Simulation summary

With PET-OMat-S (machine-learned potential), we obtain for hexagonal AlTaTi (P63/mmc, No. 194) an elastic stiffness coefficient c44 of 60.95 GPa, a Hill-averaged Poisson ratio of 0.280, a polycrystalline longitudinal sound velocity of 5.288 km s⁻¹, a transverse wave speed cT in a polycrystalline solid of 2.924 km s⁻¹ and a θD from the mean sound velocity of 379.2 K.

With HSE06 hybrid DFT, we obtain for a (010)-oriented monoclinic Ba4Ca3Sr2 surface (C2/m, No. 12) (t_film = 7.0 Å) a density of electronic states g(E) within roughly 0.2 eV on either side of the Fermi level of 1.398 states/eV per atom.

Calculations on a neutral vacancy on the Ru sublattice in orthorhombic Al9Ru2Y3 (Immm, No. 71) (relative to the pure elements, supercell of 28 atoms) with BLYP (remark: doubtful: it includes the strain energy of another functional's geometry) yield a formation energy of 1.91 eV.

Calculations on a neutral H interstitial in RuCoPbO6 (P312) (27-atom cell) with r2SCAN-L yield a density of electronic states g(E) within roughly 0.4 eV on either side of the Fermi level of 0.398 states/eV per atom, a spin polarization near the Fermi level of 36.23 %, a M_tot per cell of 4.284 μB and a largest single-site spin moment (m_max) of 1.149 μB.

With HSE06 hybrid DFT, we obtain for a neutral vacancy on the Mg sublattice (next to 2 Cu, 1 Ir, 5 La and 4 Mg) in orthorhombic CuIrLa2Mg4 (Amm2, No. 38) (relative to the pure elements, supercell of 24 atoms) (remark: doubtful: it includes the strain energy of another functional's geometry) a formation energy of 1.59 eV.

With HSE06 hybrid DFT, we obtain for a neutral vacancy on the O sublattice (next to 2 Sn and 1 Zn) in orthorhombic O3Sn2Zn (Pmn21, No. 31) (relative to the pure elements, supercell of 24 atoms) (remark: doubtful: it includes the strain energy of another functional's geometry) a formation energy of 3.43 eV.

With DFT (PBEsol), we obtain for the (110) surface of FeCoNi4 (Pmm2) (6.0 Å film) a net spin moment of 1.21 μB/atom.

Calculations on tetragonal AgCu2Pd3Ta2 (I4/mmm, No. 139) with MACE-MPA-0 (machine-learned potential) yield a G_VRH of 52.09 GPa, a VRH Young's modulus of 140.1 GPa, a highest Γ-point phonon frequency of the simulation cell of 201.9 1/cm, an excess enthalpy over a mechanical mixture of P4/mmm TaAg2Cu and P4/mmm TaPd2Cu of 5.404 meV atom⁻¹, a Hill-averaged Poisson ratio of 0.344 and a polycrystalline longitudinal sound velocity of 4.217 km s⁻¹.

Calculations on the (0001) face of rhombohedral magnesium bismuthide (Mg3Bi2) (R-3c, No. 167) (t_film = 17.2 Å) with WC (remark: doubtful: it includes the strain energy of another functional's geometry) yield a surface formation energy of 0.40 J/m².

Calculations on a (110)-oriented orthorhombic BaGa2Si2 surface (Cmcm, No. 63) (t_film = 11.9 Å) with rev-vdW-DF2 yield a workfunction of 3.13 eV.

With rev-vdW-DF2, we obtain for a Zn dopant on an In site (next to 1 In and 3 Te) in hexagonal In2SeTe (P-6m2, No. 187) (1/16 substitution) a ΔE_sub of 0.36 eV.

Calculations on neutral antisite Bi on the Sb sublattice (site 2 of 2) in trigonal Bi4Sb2SeTe8 (P3m1, No. 156) (45 atoms/cell) with r2SCAN+D3(BJ) yield a mean outward NN displacement Δr around the defect of 0.054 Å and a maximum change in position of a host atom of 0.080 Å.

With r2SCAN meta-GGA, we obtain for a Zn dopant on a B site in rhombohedral B2O6PbRa (R-3, No. 148) (1/8 substitution) an a of 5.171 Å, a c-axis lattice parameter of 18.66 Å, an average distance from the dopant site to its 3 nearest neighbors of 1.914 Å and a lattice volume change on a per-atom basis of 1.110 %.

Calculations on a (100)-oriented tetragonal CoSiZr surface (P4/nmm, No. 129) (t_film = 5.6 Å) with r2SCAN+rVV10 yield a workfunction of 3.98 eV.

Calculations on tetragonal Ge6MoWZr8 (I-42m, No. 121) with PET-OMat-S (machine-learned potential) yield a transverse wave speed cT in a polycrystalline solid of 2.730 km s⁻¹ and a θD from the mean sound velocity of 343.1 K.

Calculations on orthorhombic Ag2Al3Cu7 (Imm2, No. 44) with EAM (force field) yield a G_VRH of 23.54 GPa, a VRH Young's modulus of 65.81 GPa, a Hill-averaged Poisson ratio of 0.398, a polycrystalline longitudinal sound velocity of 4.399 km s⁻¹, a transverse wave speed cT in a polycrystalline solid of 1.811 km s⁻¹ and a θD from the mean sound velocity of 251.4 K.

Calculations on cubic IrMgTaZn (F-43m, No. 216) with DFT (PBEsol) yield a lowest zone-centre optic mode frequency (negative when imaginary) of 112.9 1/cm.

Calculations on an As dopant on a Si site in triclinic Cu5S7Si2 (P1, No. 1) (1/4 substitution) with r2SCAN+SOC (remark: doubtful: it includes the strain energy of another functional's geometry) yield a ΔE_sub of 2.06 eV.

Calculations on orthorhombic Ba2F6Pb (Immm, No. 71) with r2SCAN meta-GGA yield a θD from the mean sound velocity of 259.6 K.

With r2SCAN-L, we obtain for a neutral C interstitial defect in monoclinic AuIn6Pd5 (P2/m, No. 10) (24 atoms/cell) a density of electronic states g(E) within roughly 0.4 eV on either side of the Fermi level of 0.288 states/eV per atom.

With HSE06 hybrid DFT, we obtain for a neutral Li interstitial defect in orthorhombic AsGa3Sb2 (Pmm2, No. 25) (24 atoms/cell) a calculated largest Eg near the Fermi energy of 0.572 eV and a calculated HOMO-LUMO gap of 0.000 eV.

With HSE06 hybrid DFT, we obtain for a (0001)-oriented hexagonal Cu3Pt surface (P63/mmc, No. 194) (t_film = 6.3 Å) (remark: doubtful: it includes the strain energy of another functional's geometry) a surface formation energy of 1.39 J/m².

Calculations on a (100)-oriented perovskite lanthanum yttrium oxide surface (t_film = 12.1 Å) with r2SCAN meta-GGA yield a calculated band gap Eg of 3.61 eV.

With r2SCAN meta-GGA, we obtain for orthorhombic Fe2Ni5Pt (Pbam, No. 55) a density of electronic states g(E) within roughly 0.4 eV on either side of the Fermi level of 0.655 states/eV per atom, a spin polarization near the Fermi level of -57.63 % and a largest single-site spin moment (m_max) of 3.225 μB.